Task: estimate the r2SCAN+rVV10 result for Na2(BF4)F in #14 (no spin).
Answer: ρ_calc 2.71 g/cm3 and cohesion energy 4.74 eV atom⁻¹

Task: estimate the r2SCAN+rVV10 result for CaHg2Pt3O6 in P-3m1.
Answer: calculated band gap Eg 0.00 eV